Computed values

## niobium oxide (Nb₆O₁₃) (C2/m, no. 12)
r²SCAN results
bulk modulus: 176 GPa

## barium magnesium antimonide (BaMg₂Sb₂) (P3̄m1, no. 164)
r²SCAN+rVV10 results
net moment: 0.00 μB per atom

## potassium lanthanum cobalt germanide (KLaCo₃Ge₃) (P4/nmm, no. 129)
r²SCAN+rVV10 results
energy of formation: -0.34 eV per atom

## francium titanium oxide (FrTi₃O₆) (P2₁/m, no. 11)
r²SCAN results
volume: 15.4 Å³ per atom